r2SCAN meta-GGA run on BaZrO3 (Pm-3m), cubic perovskite, uniaxial tension along [111], lateral stresses relaxed (remark: past the first instability in r2SCAN) finished: transverse strain (perpendicular to the load and to [1-10], at 37.5% tensile strain) = -6.3 %, transverse strain (perpendicular to the load and to [1-10], at 40% tensile strain) = -6.5 %, transverse strain (perpendicular to the load and to [1-10], at 42.5% tensile strain) = -6.7 %, transverse strain (perpendicular to the load and to [1-10], at 45% tensile strain) = -6.8 %, transverse strain (perpendicular to the load and to [1-10], at 47.5% tensile strain) = -6.9 %, transverse strain (perpendicular to the load and to [1-10], at 50% tensile strain) = -7.0 %
r²SCAN+rVV10 run on MoS2 (P63/mmc), 2H, tensile loading ∥ [10-10], uniaxial stress state finished: transverse strain (along [-12-10], at 30% tensile strain) = -5.1 %